{"formula": "interstitial H in a non-crystalline In-Ga-Zn mixed oxide (In:Ga:Zn = 1:3:6 by moles of metal)", "case": "structure 6, 154 atoms per cell", "xc": "HSE06", "remark": "a learned potential made the glass; the activation energy is too high, to judge by measurements", "E_m (long-range, from the deepest site), q = +1 [eV]": 1.11}
{"formula": "NO adsorbed on tetragonal MoSi2(110) with mixed Mo/Si termination", "xc": "r2SCAN+rVV10//rev-vdW-DF2", "remark": "the same calculation in rev-vdW-DF2 missed its lab check on binding energies; some starts fell apart, so it may be short-lived", "harmonic Gibbs free energy of adsorption at 10 Pa and 200 °C [eV]": -1.99, "harmonic Gibbs free energy of adsorption at 10 Pa and 300 °C [eV]": -1.73, "harmonic Gibbs free energy of adsorption at 10 Pa and 400 °C [eV]": -1.47}
{"formula": "a layer of atomic H on the stepped Mo(321) surface", "case": "14.4 H atoms/nm²", "xc": "rev-vdW-DF2", "remark": "this method missed its lab check on pure metals", "mean adsorption energy per H atom (H taken from gaseous ½ H2, negative if exothermic) [eV]": -0.65}
{"formula": "the reaction NH2* + O* → NH* + OH* on Ir(111)", "xc": "RPBE//rev-vdW-DF2", "remark": "not checked against measurements", "reaction energy E_rxn, non-interacting separate adsorbates [eV]": 0.05}
{"formula": "amorphous In-Ga-Zn oxide (In:Ga:Zn = 10:1:1)", "case": "O atom (neighbours Zn at 1.99 Å (which has 4 O), In at 2.17 Å (5 O), In at 2.28 Å (6 O), In at 2.38 Å (6 O); 2.6 Å from the defect) at an O vacancy (charge +2; the missing O was bonded to 3 In; nearest metals In at 2.4 Å, In at 2.6 Å, In at 2.9 Å, In at 2.9 Å and Zn at 3.2 Å)", "xc": "r2SCAN with half a core hole", "remark": "such values missed their lab check; a learned potential made the glass", "O K-edge XANES onset shift (same atom, with defect minus without) [eV]": -0.26, "centre-of-gravity shift of the O K-edge absorption spectrum with respect to the same atom in the defect-free cell [eV]": -0.57}
{"formula": "unsupported 10-cation-layer Hf0.5Zr0.5O2 (110) slab cleaved from the monoclinic P21/c phase", "case": "interleaved Hf and Zr atomic planes, adsorbate-free", "xc": "r2SCAN+rVV10", "remark": "not checked against measurements", "interlayer spacing between cation layers 7 and 8 (numbered from the surface with the higher vacuum level) [Å]": 1.442, "interlayer spacing between cation layers 8 and 9 (numbered from the surface with the higher vacuum level) [Å]": 2.257, "interlayer spacing between cation layers 9 and 10 (numbered from the surface with the higher vacuum level) [Å]": 1.271}
{"formula": "the reaction CH3C(CH3)C(CH3)CH3* → CH3C(CH2)C(CH3)CH3* + H* on Ru(10-15)", "xc": "harmonic transition-state theory on r2SCAN+rVV10//rev-vdW-DF2", "remark": "the same calculation in rev-vdW-DF2 missed its lab check on barriers", "log10 of the forward rate constant in s⁻¹ at 200 °C": 11.3, "log10 of the forward rate constant in s⁻¹ at 300 °C": 11.6, "log10 of the forward rate constant in s⁻¹ at 400 °C": 11.8, "300 °C reverse rate constant per site at unit coverages, log10(k/s⁻¹)": 4.9, "base-10 logarithm of the reactive sticking coefficient at 300 °C": 0.0}
{"formula": "initially bare Pt(111), after adsorbing 3.7 Cl per nm²", "case": "reaction 1/2 Cl2(g) → Cl(surface), 0.80 nm² cell", "xc": "r2SCAN+rVV10", "remark": "this method missed its lab check; r2SCAN+rVV10's magnetism here may be an artefact", "mean energy of reaction for building up this coverage from zero [eV]": -1.61, "mean energy of reaction for raising the coverage from 1.2 per nm² to this value [eV]": -1.57}
{"formula": "In-Ga-Zn oxide (amorphous, 2:1:1 metal atomic ratio)", "case": "Zn atom (bonded to 4 O at 1.88 to 2.00 Å), pristine, quenched model 4", "xc": "r2SCAN with semicore states", "remark": "such values missed their lab check; a learned potential made the glass", "⁶⁷Zn C_Q [MHz]": 16.6}
{"formula": "a-Ta2O5 slab with 4.7 surface OH per nm²", "case": "(cyclopentadienyl)trimethoxohafnium adsorbed, 1.27 nm² surface unit cell", "xc": "r2SCAN+rVV10", "remark": "includes a rearrangement of the surface; one patch of a glass that a learned potential made; the slab has a lower form", "nearest-neighbour distance from the molecule's Hf to surface O [Å]": 2.19, "nearest-neighbour distance from the molecule's O to surface Ta [Å]": 2.13, "nearest-neighbour distance from the molecule's O to surface H [Å]": 1.94, "percentage elongation of the most stretched Hf-O bond of the adsorbate [%]": 13, "total Bader charge of the adsorbed molecule [e]": 0.15}
{"formula": "a single Ir adatom on TiN(111), with a full layer of O in the places of the next N", "xc": "RPBE", "remark": "the same calculation in r2SCAN+rVV10 missed its lab check on barriers; the adatom is metastable, as it's lower once it enters or rearranges the surface; it may sink or react before it hops; an idealized termination", "lowest-barrier direction's hop activation energy [eV]": 0.696}
{"formula": "Al2O3", "case": "recoiling O atom, corundum structure, bonded to 4 Al, 190-atom cell at 0 K, kicked about 3° off [10-10], 39° from pointing at a bonded neighbour, on a line that passes 0.2 Å from the O atom 2.9 Å ahead, one trajectory after a recoil of 56.3 eV", "xc": "r²SCAN", "remark": "not checked against measurements", "stored energy of the relaxed damage [eV]": 11.47}